Simulation summary

orthorhombic PrBO3 by HSE06 (remark: 4f levels left out) → calculated energy gap 6.4 eV
HfSi53 (F-43m) by HSE06 → calculated energy gap 1.2 eV
Y3AgN (Pm-3m, no. 221) by TASK → calculated energy gap 0.0 eV
Ta2W2O11 (R-3m, no. 166) by HSE06 → calculated energy gap 4.3 eV
BaSrV4N8 (P-31m, no. 162) by HSE06 → calculated energy gap 2.3 eV
K3SmBr6 (R3) by HSE06 (remark: 4f levels left out) → calculated energy gap 5.8 eV
jacutingaite (HgPt2Se3) by HSE06 → calculated energy gap 0.0 eV
cubic double perovskite Sr2AlSbO6 by HSE06 → calculated energy gap 4.2 eV
AgSbTe2 (R-3m) by HSE06 → calculated energy gap 0.0 eV [lab value: AgSbTe2 (Fm-3m): band gap = 0.01 eV (very narrow gap, indirect)]
Ca2Ga2GeO7 (P21, no. 4) by HSE06 → calculated energy gap 5.0 eV
Pb7Ti8GeO32 (Fmm2, no. 42) by HSE06 → calculated energy gap 2.7 eV
Ga4GeAs2Te (I-42m, no. 121) by HSE06 → calculated energy gap 1.0 eV